Calculated properties

At the r2SCAN meta-GGA level, orthorhombic BaCu<sub>5</sub>Al<sub>2</sub> (space group Immm) shows an interband ε2 (3 eV) of 7.1 and an interband ε2 (5 eV) of 5.7. According to r2SCAN meta-GGA, LiSr2B5O10 (space group P21/m) has a nearest neighbours (B–O) of 1.33 Å, a nearest neighbours (Li–O) of 1.88 Å and a nearest neighbours (Sr–O) of 2.53 Å.